Simulation summary

* Mg$_{3}$Cd$_{3}$S$_{5}$Se [P3m1, trigonal], neutral H in an interstitial position (H$_\text{i}$), 36 atoms per supercell, pure elements as reference: WC (remark: doubtful: it includes the strain energy of another functional's geometry) formation enthalpy 1.38 eV
* ordered Ba$_{0.5}$Sr$_{0.5}$Pb [Pm, monoclinic]: r²SCAN density of states within about 0.4 eV of the Fermi energy 0.400 states/eV per atom
* RhCo, (001) film, ~8 Å thick ({10-11} of the parent hexagonal lattice): r²SCAN density of states within about 0.2 eV of the Fermi energy 1.091 states/eV per atom, spin polarization near E$_{F}$ -47.75 %, maximum local spin moment 2.199 μ_B
* RbBiO2 [C2/c]: GGA-PBE formation enthalpy -1.34 eV atom⁻¹
* HfS$_{2}$ [P6$_{3}$/mmc, hexagonal], sheet, number of layers: 2: HSE ionisation energy 7.29 eV
* CsCaH3 [R-3m], neutral Cs vacancy, under -1% of biaxial strain in the (111) plane (on the ordered crystal's own axes), 45-atom cell: PW91 theoretical largest gap near E$_{F}$ 3.179 eV, theoretical HOMO-LUMO gap 0.000 eV
* Zr$_{4}$C$_{3}$N [Pm$\bar{3}$m, cubic]: MACE-MPA-0 (machine-learned potential) Debye temperature Θ$_{D}$ from the average sound velocity 748.1 K
* Mg$_{2}$CdZnO$_{4}$ [P3m1, trigonal]: r²SCAN compression modulus 123 GPa
* SrCu$_{2}$Sb$_{2}$(100) [P4/nmm, tetragonal], t$_{film}$ = 6.8 Å: GGA-PBEsol workfunction 4.12 eV
* Ta$_{2}$CN [P3m1, trigonal], O incorporated on the N sublattice (ON), 25% O-doped, under -3% (0001) epitaxial strain: GGA-PBE unit-cell parameter a 3.166 Å, c-axis lattice parameter 6.124 Å, average bond length at the dopant site (4 nearest neighbors) 2.183 Å, volume change per atom 0.895 %
* InTe-II, neutral vacancy on the Te sublattice (VTe), supercell of 32 atoms: GGA-PBEsol average outward movement of the atoms coordinating the defect site -0.269 Å, maximum atomic displacement in the host lattice 1.373 Å
* ordered W$_{0.5}$Mo$_{0.5}$Si$_{2}$(100) [C2/m, monoclinic], t$_{film}$ = 7.8 Å: GGA-PBE workfunction 4.58 eV
* FeN [I-4m2], neutral Fe vacancy, under +2.4% of biaxial strain in the (001) plane, 32-atom cell: GGA-PBEsol density of states within about 0.4 eV of the Fermi energy 0.529 states/eV per atom
* GaAlAsP [Pmc2$_{1}$, orthorhombic]: GFN1-xTB (tight binding) energy relative to the composition-weighted average of GaAlAs$_{2}$ and GaAlP$_{2}$ in their Pmc21 forms -27.85 meV atom⁻¹
* GeSi$_{3}$C$_{3}$Sn(11$\bar{2}$0) [R3m, rhombohedral], t$_{film}$ = 6.7 Å: r²SCAN (remark: doubtful: it includes the strain energy of another functional's geometry) surface formation energy 1.08 J m⁻²
* Al2BP3 [I-4m2]: PBE+D3(BJ) theoretical largest gap near E$_{F}$ 0.840 eV, theoretical HOMO-LUMO gap 0.840 eV
* CdSnSb$_{2}$(11$\bar{2}$0) [P3m1, trigonal], t$_{film}$ = 4.6 Å: optB88-vdW electron affinity (EA) 4.18 eV
* Ca6N2SbAs [Fm-3m]: WC electron effective mass m* 0.19 m₀
* Ga3P3H2 [R3m]: HSE theoretical electronic band gap 2.26 eV
* Pt$_{2}$Si$_{3}$(0001) [P6$_{3}$/mmc, hexagonal], t$_{film}$ = 6.1 Å: GGA-PBE theoretical electronic band gap 0.00 eV
* TaMoN2 [P-3m1]: GGA-PBEsol density of states within about 0.4 eV of the Fermi energy 0.376 states/eV per atom
* ordered Ga$_{0.5}$Al$_{0.5}$N [P3m1, trigonal], (0001) biaxial strain, ε$_{∥}$ = +1.6%: HSEsol theoretical largest gap near E$_{F}$ 3.978 eV, theoretical HOMO-LUMO gap 3.978 eV
* TaWC [P3m1, trigonal]: GGA-PBEsol lowest optical-branch frequency at the BZ center (negative for an imaginary mode) 143.9 1/cm
* VSeO$_{4}$ [P2$_{1}$/c, monoclinic], Cl incorporated on the O sublattice (Cl$_\text{O}$) (next to 1 Se and 1 V), 6.25% Cl-doped: GGA-PBEsol unit-cell parameter a 3.690 Å, lattice constant b 10.03 Å, c-axis lattice parameter 8.295 Å, average bond length at the dopant site (2 nearest neighbors) 2.396 Å, volume change per atom 0.506 %